DFT results

r2SCAN+rVV10 run on magnesium ruthenium oxide MgRuO3 (C2/c, #15) (remark: doubtful: it includes the strain energy of another functional's geometry) finished: ΔE (vs. R-3 phase) = 84.98 meV/atom
DFT (r2SCAN) run on perovskite TiCdO3 (Pnma, #62) (remark: doubtful: it includes the strain energy of another functional's geometry) finished: ΔE (vs. R-3 phase) = 23.19 meV/atom